{"compound": "bismuth niobate", "space_group": "C2/c", "method": "PET-MAD-S 1.6 (machine-learned potential)", "frequency of the lowest Γ-point optical mode (negative values denote imaginary frequencies) [cm-1]": 68.63, "lattice thermal conductivity at 300 K, averaged over x, y and z [W/(m·K)]": 1.395, "average κL at 300 K (isotopically pure) [W/(m·K)]": 1.395}